DFT results

CaIn [Pm-3m] (+1% uniaxial deformation along [111]) was studied in r²SCAN, where its lattice constant a equals 3.857 Å, its density ρ equals 4.483 g/cm3, its mean NN distance equals 3.332 Å, its shortest In–neighbor distance in the first coordination shell equals 3.332 Å, its longest In–neighbour distance in the first coordination sphere equals 3.365 Å and its average transverse strain equals -0.121 %. In experiments on unstrained CaIn (CsCl type, Pm-3m), a = 3.856 Å.

InSe [R3m] (1.5 GPa) was studied in PBE+D3(BJ), where its lattice constant a equals 3.979 Å, its lattice parameter c equals 24.26 Å, its density ρ equals 5.804 g/cm3 and its mean NN distance equals 2.638 Å. When InSe (rhombohedral, R3m) at ambient pressure is measured, the density is 5.59 g/cm³. When InSe (γ, R3m) at ambient pressure is measured, a = 4.001 Å (single crystal).

YTaO<sub>4</sub> [P-4m2] (6 GPa) was studied in GGA-PBEsol, where its lattice constant a equals 3.528 Å, its lattice parameter c equals 5.244 Å, its density ρ equals 8.495 g/cm3, its mean NN distance equals 2.094 Å, its shortest Ta–neighbor distance in the first coordination shell equals 2.025 Å and its longest Ta–neighbour distance in the first coordination sphere equals 2.233 Å. Experiment gives YTaO4 (phase not stated) at ambient pressure a density of 7.5 g/cm³ (Nb-activated phosphor).

Within PBE+U, CrFe3O6 [R3] is found to have a lattice constant a of 5.096 Å and a lattice parameter c of 13.86 Å.

GeC [I-4m2] was studied in GGA-PBEsol, where its lattice constant a equals 3.202 Å, its lattice parameter c equals 23.84 Å, its density ρ equals 5.750 g/cm3 and its mean NN distance equals 1.910 Å.

Within r²SCAN, RuNiGe<sub>2</sub> [Pmc2<sub>1</sub>] is found to have a lattice constant a of 3.161 Å, a cell parameter along the b axis of 6.194 Å, a lattice parameter c of 5.723 Å, a density ρ of 9.041 g/cm3, a mean NN distance of 2.389 Å and a shortest Ni–neighbor distance in the first coordination shell of 2.363 Å.

Within GGA-PBE, Hf<sub>2</sub>PtNiGe<sub>2</sub> [P-4m2] is found to have a lattice constant a of 4.239 Å, a lattice parameter c of 6.079 Å, a density ρ of 11.49 g/cm3, a mean NN distance of 2.576 Å, a shortest Pt–neighbor distance in the first coordination shell of 2.645 Å and a longest Pt–neighbour distance in the first coordination sphere of 2.661 Å.

Within PBE+D3(BJ), 1T-PtSe<sub>2</sub> [P-3m1] (-2% isotropic strain within the (0001) plane) is found to have a lattice constant a of 3.696 Å, a lattice parameter c of 4.949 Å, a density ρ of 10.01 g/cm3, a mean NN distance of 2.512 Å, a shortest Pt–neighbor distance in the first coordination shell of 2.512 Å and a longest Pt–neighbour distance in the first coordination sphere of 2.512 Å. Measurements on unstrained PtSe2 (P-3m1) find a density of 9.53 g/cm³. Measurements on unstrained PtSe2 (trigonal, C6, P-3m1) find a = 3.724, c = 5.062 Å.

Within r²SCAN, SnSi2O6 [C2/c] is found to have a lattice constant a of 9.709 Å, a cell parameter along the b axis of 8.931 Å, a lattice parameter c of 5.359 Å, a density ρ of 4.110 g/cm3, a mean NN distance of 1.659 Å and an interaxial angle β in the conventional cell of 109.6 deg.

Within GGA-PBEsol, LaSb2FeO6 [R3] (at 2.5 GPa) is found to have a lattice constant a of 5.906 Å, a lattice parameter c of 13.69 Å, a density ρ of 6.437 g/cm3, a mean NN distance of 2.061 Å, a shortest O–neighbor distance in the first coordination shell of 2.008 Å and a longest O–neighbour distance in the first coordination sphere of 2.274 Å.

ordered Ga<sub>0.5</sub>Al<sub>1.5</sub>BAs<sub>3</sub> [P31m] was studied in GGA-PBEsol, where its lattice constant a equals 6.531 Å, its lattice parameter c equals 6.327 Å, its density ρ equals 4.418 g/cm3 and its mean NN distance equals 2.235 Å.

ordered K<sub>0.5</sub>Li<sub>0.5</sub>Au [P4/mmm] (2 GPa) was studied in GGA-PBEsol, where its lattice constant a equals 3.119 Å, its lattice parameter c equals 7.809 Å, its density ρ equals 9.616 g/cm3, its mean NN distance equals 2.770 Å and its average distance from the K site to its 12 nearest neighbors equals 3.227 Å.